PBEsol predicts that a Ga-on-Mg substitution in zincblende MgTe (1 out of 16) has an energy of substitution of 1.96 eV.

HSE06 predicts that a Bi-on-Sn substitution in SnPd<sub>2</sub> in Pnma, No. 62 (1 out of 8) has an energy of substitution of 1.12 eV.

HSE06 predicts that a Ge-on-Pt substitution in In<sub>3</sub>Pt<sub>2</sub> in P-3m1, No. 164 (1 out of 12) (remark: doubtful: it includes the strain energy of another functional's geometry) has an energy of substitution of 3.05 eV.

r2SCAN predicts that a vanadium-on-W substitution in W<sub>2</sub>Ta in I4/mmm, No. 139 (1 out of 18) has an energy of substitution of 0.23 eV.

optB88-vdW gives Ga substituting for In in InAl4P3Sb2 in R3m (1 in 4) (remark: doubtful: it includes the strain energy of another functional's geometry) an energy of substitution of -0.24 eV.

r²SCAN+D3(BJ) predicts that a Bi-on-As substitution in ZrBaAs<sub>2</sub>O<sub>8</sub> in P-3, No. 147 (1 out of 6) has an energy of substitution of 3.84 eV.

mBEEF gives a vanadium-on-Se substitution in Li<sub>4</sub>SeO<sub>5</sub> in C2/c, No. 15 (1 out of 4) (remark: doubtful: it includes the strain energy of another functional's geometry) an energy of substitution of -4.40 eV.

HSE06 gives Br substituting for I in Cs2ScTlI6 in R-3 (1 in 18) (remark: doubtful: it includes the strain energy of another functional's geometry) an energy of substitution of -0.62 eV.

PBEsol predicts that a Si-on-Ge substitution in NiPdGe in P4/nmm, No. 129 (1 out of 8) has an energy of substitution of -0.65 eV.

r2SCAN predicts that Ru substituting for Si in Si in Ia-3 (1 in 64) has an energy of substitution of 0.25 eV.

PET-OMat-S (machine-learned potential) predicts that a Cr-on-Rh substitution in RhNaSe<sub>2</sub> in R-3m, No. 166 (1 out of 7) has an energy of substitution of -0.32 eV.

BEEF-vdW gives an As-on-Te substitution (site 2 of 5) in Sn<sub>8</sub>Pb<sub>2</sub>Se<sub>5</sub>Te<sub>5</sub> in P1, No. 1 (1 out of 10) an energy of substitution of 0.63 eV.